According to PET-OMAD-S (machine-learned potential), V4W3 (I4/mmm) has a ΔEf of -0.06 eV/atom.
At the DFT-r2SCAN level, tetragonal Cu2ZnPbS4 (#121) shows an average volume per atom of 20.6 Å3/atom.
At the DFT-r2SCAN level, rhombohedral CaYSe2 (#166) shows an average volume per atom of 24.8 Å3/atom.
According to HSE12s, rhombohedral InGa6N4As3 (#160) (+1% biaxial strain in the (0001) plane) has a calculated energy gap of 0.00 eV.
According to DFT-HSE06, rhombohedral ScNb3Co8 (#160) (on the lattice of ScZr3Co8) has a net spin moment of 1.02 Bohr magnetons per atom.
At the rVV10 level, monoclinic C8H10N2 (#14) (remark: without LO-TO splitting) shows a highest-frequency Γ mode without LO–TO splitting of 3016 1/cm.
At the r²SCAN+rVV10 level, triclinic C7H3ClN2O2 (#2) (+2.25% biaxial strain in the (001) plane) shows a calculated lowest direct band-gap energy E_dir of 2.858 eV.
According to G0W0+BSE, hexagonal carbon dioxide (CO2) (#180) has a lowest direct exciton binding energy of 1.157 eV, a lowest dipole-allowed exciton energy of 9.206 eV and an index of refraction at 589 nm (excitons included) of 1.749. As measured, CO2 (solid, Pa-3) has a refractive index of 1.41 (at 589 nm).
At the EAM (force field) level, tetragonal FePd6Au (#123) shows an average volume per atom of 14.6 Å3/atom.
At the DFT-PBEsol level, monoclinic K3GaP2 (#15) shows a ΔEf of -0.34 eV/atom.
According to DFT-PBEsol, AuAlSTe (I212121) has an average volume per atom of 24.7 Å3/atom.
At the DFT-PBEsol level, CsCN (Cc) (at 0.5 GPa) shows an a-axis length of 8.141 angstrom, a lattice parameter b of 4.742 angstrom, a cell length c of 9.570 angstrom, a density of 2.996 g/cc, a mean NN distance of 1.826 angstrom and a mean Cs-site bond distance (CN = 8) of 3.358 angstrom. Experiment gives CsCN (cubic, Pm-3m) at ambient pressure a density of 3.34 g/cm³ (298 K).
According to GLLB-SC, orthorhombic Sn2Pb2GeSTe4 (#44) has a calculated lowest direct band-gap energy E_dir of 1.140 eV.
According to DFT (LDA), monoclinic ordered In0.75Al0.25As (#6) (P1 order with 42% unlike pairs) (remark: doubtful: it includes the strain energy of another functional's geometry) has a ΔEf of -0.25 eV/atom.
According to DFT-r2SCAN, orthorhombic Ba2HfSTe2Se (#71) (+1.6% biaxial strain in the (010) plane, other dimensions held) has a strain energy Es of 5.344 meV atom⁻¹ and a mean in-plane stress (negative in compression) of 1.650 GPa.
According to MACE-MPA-0 (machine-learned potential), cubic Cr4NiGaS8 (#216) has a minimum optical phonon frequency ω_min at the Γ point (imaginary modes negative) of 104.1 1/cm.
According to SevenNet-0 (machine-learned potential), MgZrF6 (P4/mmm) (+2.4% biaxial strain in the (001) plane) has a strain energy Es of 13.47 meV atom⁻¹ and a mean in-plane stress (negative in compression) of 4.981 GPa.
At the r²SCAN-L level, cubic Sc3Al (#221) shows a DOS near EF (about ±0.4 eV) of 1.299 states/eV per atom.
According to HSEsol, tetragonal WIn8 (#139) has a calculated energy gap of 0.00 eV.
At the DFT-r2SCAN level, orthorhombic Sc3HfCo4 (#47) (+1.5% biaxial strain in the (001) plane) shows a DOS near EF (about ±0.2 eV) of 0.347 states/eV per atom, a DOS spin polarization near EF of 40.85 % and a largest on-site spin moment of 1.069 Bohr magnetons.
According to DFT-PBEsol, triclinic ordered Cs2Tl2Te2Se0.5S0.5 (#2) (-1.5% biaxial strain in the (001) plane) has an average volume per atom of 40.5 Å3/atom.
According to CHGNet 0.3.0 (machine-learned potential), monoclinic ordered Ge0.75Si0.25 (#11) (-2% biaxial strain in the (001) plane) (remark: without LO-TO splitting) has a highest-frequency Γ mode without LO–TO splitting of 468 1/cm.
At the DFT-r2SCAN level, MnRhTe (F-43m) (remark: without LO-TO splitting) shows a highest-frequency Γ mode without LO–TO splitting of 196 1/cm.
At the DFT-HSE06 level, monoclinic Ti2SnS4Te2 (#8) (remark: doubtful: it includes the strain energy of another functional's geometry) shows a ΔEf of -0.88 eV/atom.
At the rMS-RPBEl level, tetragonal ZrPd5Ga (#123) (+2% uniaxial strain along [001], other dimensions held) shows a calculated energy gap of 0.00 eV.
According to DFT-r2SCAN, cubic Mg3GeO (#221) has an average volume per atom of 14.8 Å3/atom.
At the MACE-MPA-0 (machine-learned potential) level, tetragonal Co3Mn2Pd2Ni (#115) shows a minimum optical phonon frequency ω_min at the Γ point (imaginary modes negative) of 101.5 1/cm.
At the LAK level, hexagonal Ta3ReS8 (#187) (+4.5% biaxial strain in the (0001) plane) shows a DOS near EF (about ±0.4 eV) of 0.584 states/eV per atom.
According to DFT-r2SCAN, tetragonal ordered Mg0.5Hg0.5PbAs2 (#82) (on the lattice of MgHgSn2As4) has a calculated energy gap of 0.00 eV.
At the SevenNet-0 (machine-learned potential) level, orthorhombic Tl2Ni3Se4 (#69) (+1.2% shear strain between [010] and [100]) (remark: doubtful: it relaxed to a cell whose proportions differ from the given one's by over 8%) shows a strain energy Es of 0.028 meV atom⁻¹ and a shear stress of 0.036 GPa.
At the DFT-HSE06 level, Cs2SnBrCl3I2 (Aem2) shows a density of 3.810 g/cc, a mean NN distance of 2.891 angstrom, an a-axis length of 11.27 angstrom, a lattice parameter b of 11.30 angstrom and a cell length c of 11.29 angstrom.
According to AM05, trigonal CsCdCoH6 (#149) (at 12 GPa) has an average volume per atom of 10.7 Å3/atom.